| Compound | Space group | Case | Method | Remark | Result |
|---|---|---|---|---|---|
| HfGe₅N₈ | F4̄3m, No. 216 | - | DFT-PBEsol | - | effective mass of electrons 0.20 m_0 |
| Al₄W₃VNb₄ | P2/m, No. 10 | - | DFT-r2SCAN | - | crystallographic density Dx 9.189 g/cm3; avg. NN distance rNN 2.703 Å; length of lattice vector a 5.117 Å; lattice constant b 5.184 Å; cell parameter along the c axis 7.372 Å; conventional unit cell angle β 90.55 deg |
| CrIrS | Cmcm | - | r²SCAN+D3(BJ) | - | near-Fermi-level density of states (DOS, window half-width ≈ 0.2 eV) 0.517 states/eV per atom |
| Cd₈S₅Te₃ | P3m1, No. 156 | - | r²SCAN+D3(BJ) | - | formation enthalpy -0.69 eV/atom |
| Zn₂CdS₂Se | C222, No. 21 | +1.5% biaxial strain in the (001) plane, other dimensions held | HISS | without LO-TO splitting | highest phonon wavenumber at q = 0 (without LO–TO splitting) 318 cm⁻¹ |
| Ga₂NiRh₃ | P3̄m1, No. 164 | +2.25% shear strain between [0001] and [11-20] | PBEsol+SOC | - | near-Fermi-level density of states (DOS, window half-width ≈ 0.2 eV) 0.903 states/eV per atom; maximum spin magnetic moment on a single atom 0.588 μ_B; maximum absolute local orbital moment 0.079 μ_B |
| AlZr₂C | P6₃/mmc, No. 194 | on the lattice of Ti2AlC | rMS-RPBEl | - | near-Fermi-level density of states (DOS, window half-width ≈ 0.2 eV) 0.632 states/eV per atom |
| Ga₂AgSbTe₂ | I4̄m2, No. 119 | on the lattice of AgGa2AsTe2 | DFT (LDA) | - | calculated electronic band gap 0.00 eV |
| chalcopyrite CaGeN₂ | - | - | DFT-PBEsol | - | V/N 13.0 Å³/atom |
| PtTi₂Si₂ | P4/mbm, No. 127 | - | DFT-PBEsol | - | elastic stiffness coefficient c33 226.4 GPa; elastic stiffness coefficient c44 125.0 GPa; Poisson's ratio from the Hill-averaged bulk and shear moduli 0.258; longitudinal wave speed cL in a polycrystal 6.372 km s⁻¹; transverse elastic wave velocity in the polycrystal 3.639 km s⁻¹; elastic Debye temperature θD 493.9 K |
| PbIn | Fddd, No. 70 | - | AM05 | - | V/N 28.6 Å³/atom |
| AuCoBa₂N | P4/mmm, No. 123 | at 4.5 GPa | DFT-r2SCAN | without LO-TO splitting | highest phonon wavenumber at q = 0 (without LO–TO splitting) 832 cm⁻¹ |
| tetragonal BiOBr | - | - | MACE-MPA-0 (machine-learned potential) | doubtful: it relaxed to a cell whose proportions differ from the given one's by over 8% | lowest Γ-point phonon frequency excluding acoustic modes (imaginary reported as negative) 41.77 cm⁻¹ |
| Sn₃Se₄Te₂ | P3m1, No. 156 | at 3 GPa | r²SCAN+D3(BJ) | - | V/N 26.1 Å³/atom |
| AlGa₃N₃As | Cm, No. 8 | - | r²SCAN+D3(BJ)-ATM | - | V/N 13.4 Å³/atom |
| Mo₅Nb | Cmmm, No. 65 | on the lattice of VMo5 | DFT-r2SCAN | - | near-Fermi-level density of states (DOS, window half-width ≈ 0.2 eV) 0.482 states/eV per atom; intraband plasma frequency ωp (isotropic average) 7.966 eV; mean ρ0 × λ over crystal directions 7.129 10⁻¹⁶ Ω m² |
| Co2CuAl3 | Cmmm | - | DFT-PBEsol | - | formation enthalpy -0.48 eV/atom |
| MgZn2Se3 | Imm2 | - | AM05 | - | formation enthalpy -0.83 eV/atom |
| PbHfO₄ | P4̄2₁m, No. 113 | - | PET-OMAD-S (machine-learned potential) | - | V/N 13.3 Å³/atom |
| AlAg₃ | Pmm2, No. 25 | on the lattice of Ag3In | SCAN | doubtful: the cells may differ in a second way, such as a distortion that only some of them made, so their differences needn't come from the stated change | average vF 9.411 10⁵ m/s |
| LiInP | P-3m1 | - | PET-MAD-S 1.6 (machine-learned potential) | - | Voigt–Reuss–Hill shear modulus 33.85 GPa; modulus of elasticity (Hill average) 83.06 GPa; elastic stiffness coefficient c11 98.98 GPa; elastic stiffness coefficient c12 25.45 GPa; elastic stiffness coefficient c13 26.70 GPa; elastic stiffness coefficient c33 100.7 GPa |
| Ti3Pd | I4/mmm | - | DFT-r2SCAN | - | formation enthalpy -0.23 eV/atom |
| V₅TiC₃ | R3, No. 146 | - | DFT-HSE06 | - | near-Fermi-level density of states (DOS, window half-width ≈ 0.2 eV) 0.370 states/eV per atom |
| BaGeO3 | R-3 | +1% biaxial strain in the (11-20) plane | HISS | - | calculated electronic band gap 5.92 eV |